Calculated properties

With DFT (LDA), we obtain for Ga3NP2 (space group #44) (remark: doubtful: it includes the strain energy of another functional's geometry) a formation energy per atom of -0.42 eV per atom. With r2SCAN+SOC, we obtain for a (100)-oriented Nb2Se surface (space group #12) (20.8 Å slab) an electronic DOS in a window of about ±0.2 eV centered on the Fermi energy of 0.528 states/eV per atom. Calculations on the Te_{Al} defect in calcium titanate-type magnesium aluminium oxide (substitution level 1/12) with SCAN+rVV10 (remark: doubtful: it includes the strain energy of another functional's geometry) yield an energy of substitution of 10.59 eV. With DFT (LDA), we obtain for BaGa2Si2 (space group Cmcm) an electronic DOS in a window of about ±0.2 eV centered on the Fermi energy of 0.176 states/eV per atom.